{"compound": "aluminum (Al)", "space_group": "Fm-3m", "system": "substitutional Ar (Ar_{Al})", "method": "r2SCAN + defect scattering theory", "dilute-limit defect resistivity per at.% [μΩ cm per at.%]": 4.53}
{"compound": "gas-phase reaction Pd(tfac)2 → Pd(tfac) + tfac", "system": "tfac: trifluoroacetylacetonato", "method": "a collision-limit estimate on CCSD(T)//PBE0-D3(BJ)", "remark": "not checked against measurements", "log10 of the upper-bound first-order rate constant (s⁻¹) in the high-pressure limit at 200 °C": -16.9, "log10 of the upper-bound first-order rate constant (s⁻¹) in the high-pressure limit at 300 °C": -10.0, "log10 of the upper-bound first-order rate constant (s⁻¹) in the high-pressure limit at 400 °C": -5.2}